rhombohedral strontium neptunium arsenide SrNpAs₂ (#166) by r²SCAN+rVV10 → volume 27.8 Å³/atom
hexagonal Hf₉W₄Fe intermetallic (#194) by r2SCAN → volume 19.7 Å³/atom